Simulation summary

formula  case  functional  remark  O K-edge absorption onset shift relative to the same atom without the defect [eV]  defect-induced shift of the same atom's O K-edge absorption centroid [eV]
InGaZnO$_4$ in the amorphous phase  O atom (of a hydroxyl; neighbours Zn at 2.03 Å (which has 4 O), In at 2.19 Å (5 O), Zn at 2.42 Å (5 O); H at 0.977 Å; 0.98 Å from the defect) at interstitial H (charge +1; as a hydroxyl; nearest metals Ga at 2.3 Å, Zn at 2.5 Å, Zn at 2.5 Å, In at 2.6 Å and Zn at 2.7 Å)  LAK with a full core hole on r2SCAN geometries  such values missed their lab check; a learned potential made the glass  2.37  0.79